DFT results

We ran LDA on ZrCu5 (F-43m) and found that its density of states within about 0.2 eV of the Fermi level is 0.557 states/eV per atom.
When Au1 In1 Y1 (P6̄2m, hexagonal) is calculated with PET-MAD-S 1.6 (machine-learned potential) (remark: without LO-TO splitting), the highest zone-center phonon frequency is 159 cm-1.